DFT results

We ran r2SCAN on GaAs (F-43m) at 6.25% Tl occupancy of the Ga site (1.4×10²¹ Tl atoms per cm³) (periodically repeated neutral dopants, lattice constants fixed at the undoped r2SCAN values, no SOC) (remark: not checked against measurements) and found that its ΔE_VBM (doped minus undoped, host cores aligned) is 0.059 eV, its fraction of spectral weight preserved at the valence band edge is 96 %, its thallium character of the valence band edge is 2.8 %, its conduction-band shift ΔEc relative to the undoped crystal, aligned at the host cores is -0.016 eV, its conduction-band-edge spectral weight after doping is 100 % and its fraction of the conduction band edge state on thallium is 3.9 %. When Be-doped GaP (F-43m, 7.7×10²⁰ cm⁻³, 3.12% of Ga sites substituted) (periodically repeated neutral dopants, lattice constants fixed at the undoped r2SCAN values, no SOC) is calculated with r2SCAN (remark: not checked against measurements), the ΔE_VBM (doped minus undoped, host cores aligned) is 0.054 eV, the fraction of spectral weight preserved at the valence band edge is 99 %, the beryllium character of the valence band edge is 0.6 %, the conduction-band shift ΔEc relative to the undoped crystal, aligned at the host cores is 0.056 eV, the conduction-band-edge spectral weight after doping is 99 % and the fraction of the conduction band edge state on beryllium is 0.5 %. When Pb-doped GaAs (F-43m, 3.4×10²⁰ cm⁻³, 1.56% of Ga sites substituted) (periodically repeated neutral dopants, lattice constants fixed at the undoped r2SCAN values, no SOC) is calculated with r2SCAN (remark: not checked against measurements; its carriers are neither clearly free nor bound), the ΔE_VBM (doped minus undoped, host cores aligned) is -0.006 eV, the fraction of spectral weight preserved at the valence band edge is 99 % and the lead character of the valence band edge is 0.6 %. When InAlP₂ (space group P-4m2) with 12.5% of the In atoms replaced by Si (1.4×10²¹ cm⁻³) (ordered-alloy model without spin-orbit coupling, periodic arrangement of neutral dopant atoms, undoped bulk r2SCAN cell dimensions) is calculated with r2SCAN (remark: not checked against measurements), the ΔE_VBM (doped minus undoped, host cores aligned) is -0.085 eV, the fraction of spectral weight preserved at the valence band edge is 90 %, the silicon character of the valence band edge is 0.4 %, the conduction-band shift ΔEc relative to the undoped crystal, aligned at the host cores is -0.161 eV, the conduction-band-edge spectral weight after doping is 92 % and the fraction of the conduction band edge state on silicon is 8.1 %. We ran LAK on r2SCAN geometries on Al-doped GaSb (F-43m, 5.5×10²⁰ cm⁻³, 3.12% of Ga sites substituted) (periodic dopant array, charge state q = 0, cell fixed to the undoped r2SCAN+rVV10 lattice, no SOC) (remark: not checked against measurements) and found that its ΔE_VBM (doped minus undoped, host cores aligned) is -0.011 eV, its fraction of spectral weight preserved at the valence band edge is 100 %, its aluminum character of the valence band edge is 0.4 %, its conduction-band shift ΔEc relative to the undoped crystal, aligned at the host cores is 0.035 eV, its conduction-band-edge spectral weight after doping is 98 % and its fraction of the conduction band edge state on aluminum is 0.4 %. We ran TASK on r2SCAN geometries on InGaZnO₄ (space group R3m) doped with 1.4×10²¹ cm⁻³ Ce on 11.1% of the In sites (Ga and Zn on separate crystal planes, periodically arranged neutral dopants, cell fixed to the undoped r2SCAN one, spin-orbit interaction omitted) (remark: not checked against measurements; dopant states pin the Fermi level, so the carrier count is an estimate) and found that its ΔE_VBM (doped minus undoped, host cores aligned) is 0.005 eV, its fraction of spectral weight preserved at the valence band edge is 98 %, its cerium character of the valence band edge is 0.1 %, its VB edge exchange splitting (minority spin minus majority spin) is 0.000 eV, its conduction-band shift ΔEc relative to the undoped crystal, aligned at the host cores is 0.145 eV and its conduction-band-edge spectral weight after doping is 94 %. We ran r2SCAN on r2SCAN+rVV10 geometries on HfS2 (P-3m1) with Re on 4.17% of the Hf sites (6.2×10²⁰ cm⁻³) (bulk layered crystal, periodic array of neutral dopants, at the undoped r2SCAN+rVV10 lattice, no spin-orbit coupling) (remark: not checked against measurements) and found that its ΔE_VBM (doped minus undoped, host cores aligned) is 0.000 eV, its fraction of spectral weight preserved at the valence band edge is 95 %, its rhenium character of the valence band edge is 1.1 %, its VB edge exchange splitting (minority spin minus majority spin) is 0.012 eV, its conduction-band shift ΔEc relative to the undoped crystal, aligned at the host cores is -0.051 eV and its conduction-band-edge spectral weight after doping is 64 %. When anatase TiO₂ (I41/amd) with Sb at 1.56% of the Ti positions and a dopant density of 4.6 × 10²⁰ /cm³ (periodically repeated neutral dopants, lattice constants fixed at the undoped r2SCAN values, no SOC) is calculated with r2SCAN (remark: not checked against measurements), the ΔE_VBM (doped minus undoped, host cores aligned) is -0.028 eV, the fraction of spectral weight preserved at the valence band edge is 99 %, the antimony character of the valence band edge is 0.1 %, the conduction-band shift ΔEc relative to the undoped crystal, aligned at the host cores is 0.028 eV, the conduction-band-edge spectral weight after doping is 98 % and the fraction of the conduction band edge state on antimony is 0.0 %.